Computed values

r2SCAN predicts that the (10-11) facet of Ta3Mo4 (R-3m) (11.4-Å-thick slab) has a calculated Eg of 0.0 eV.
LDA predicts that Co substituting for Ni in LaPdNi3B (P6/mmm) (1 in 18) (remark: doubtful: it includes the strain energy of another functional's geometry) has a ΔE_sub of 0.1 eV.
PBEsol predicts that the point defect Y_La (3-fold site) in LaB2C (R-3m) (on 1 of 6 sublattice sites) has a ΔE_sub of -0.4 eV.
PBEsol gives the neutral point defect C_i in MoZn3 (Pm-3m) (32-atom host supercell) a density of states within about 0.4 eV of the Fermi energy of 0.374 states/eV per atom.
r2SCAN gives RuPtNi2 (I-4m2) an a-axis lattice constant of 3.637 angstrom, a lattice parameter c of 7.531 angstrom, a volumetric mass density of 13.79 g/cm3, a ⟨dNN⟩ of 2.571 angstrom and a shortest nearest-neighbor distance of 2.571 angstrom.
vdW-DF2 predicts that the point defect Bi_Ag in L12 Ag3In (on 1 of 24 sublattice sites) (remark: doubtful) has a ΔE_sub of 0.4 eV.
r2SCAN predicts that the (100) facet of RhCu5 (Cmmm) (5.5-Å-thick slab) has a work function φ of 4.8 eV.
BEEF-vdW predicts that the (010) facet of La2YRhPd2Sn3 (Amm2) (6.5-Å-thick slab) (remark: doubtful: it includes the strain energy of another functional's geometry) has a surface formation energy of 1.1 J m-2.
rVV10 predicts that a neutral Sb vacancy in Ge2SbS3 (P-1) (36-atom cell) has a density of states within about 0.4 eV of the Fermi energy of 0.223 states/eV per atom.
r2SCAN gives Y3Au2Al3 (P-62m) a density of states within about 0.4 eV of the Fermi energy of 0.567 states/eV per atom.
PBEsol gives MgHf2In3 (P4/mmm) a volume per atom of 21 Å3/atom.
vdW-DF gives the point defect Pt_Cu in AgCuIn4 (Fmmm) (on 1 of 4 sublattice sites) (remark: doubtful: the average over energy may be far from the value at the Fermi level itself, and can even change the other way) a density of states within about 0.4 eV of the Fermi energy of 0.372 states/eV per atom.